Calculated properties

Within harmonic transition-state theory on rev-vdW-DF2, the fragmentation of adsorbed SiFCH₃ into CH₃ and SiF adspecies on Si-terminated CoSi₂(111) (remark: this method missed its lab check on barriers) is found to have a log10 of the forward rate constant in s⁻¹ at 200 °C of -1.7, a log10 of the forward rate constant in s⁻¹ at 300 °C of 0.8, a log10 of the forward rate constant in s⁻¹ at 400 °C of 2.5 and a log10 of the backward rate constant in site⁻¹ s⁻¹ at 300 °C and unit coverages of 2.6. Within harmonic transition-state theory on rev-vdW-DF2, the surface reaction C₂H₅* + O* ⟶ CH₃CH* + OH* on the Ru(101̄5) slab (remark: this method missed its lab check on barriers) is found to have a log10 k_fwd (s⁻¹ per site, unit coverages) at 200 °C of -2.4, a log10 k_fwd (s⁻¹ per site, unit coverages) at 300 °C of 0.3, a log10 k_fwd (s⁻¹ per site, unit coverages) at 400 °C of 2.2 and a log10 of the backward rate constant in site⁻¹ s⁻¹ at 300 °C and unit coverages of 1.1. Mo(OH)Cl₄* + H* → MoCl₄* + H₂O* on Si-terminated tetragonal MoSi₂(112) was studied in harmonic transition-state theory on r2SCAN+rVV10//rev-vdW-DF2 (remark: the same calculation in rev-vdW-DF2 missed its lab check on barriers; the surface itself rearranges; the saddle is only one stage's, and another may be higher; DFT didn't follow the whole path), where its log10 k_fwd (s⁻¹ per site, unit coverages) at 200 °C equals -5.2, its log10 k_fwd (s⁻¹ per site, unit coverages) at 300 °C equals -2.0, its log10 k_fwd (s⁻¹ per site, unit coverages) at 400 °C equals 0.3 and its log10 of the backward rate constant in site⁻¹ s⁻¹ at 300 °C and unit coverages equals 7.5. Within harmonic transition-state theory on RPBE//rev-vdW-DF2, the reaction MoHCp(CO)3* + O* → MoH(cyclo[CCHCHCHCH])(CO)3* + OH* on Mo(110) (remark: a much lower path may exist) is found to have a log10 k_fwd (s⁻¹ per site, unit coverages) at 200 °C of -17.7, a log10 k_fwd (s⁻¹ per site, unit coverages) at 300 °C of -12.2, a log10 k_fwd (s⁻¹ per site, unit coverages) at 400 °C of -8.3 and a log10 of the backward rate constant in site⁻¹ s⁻¹ at 300 °C and unit coverages of -2.9.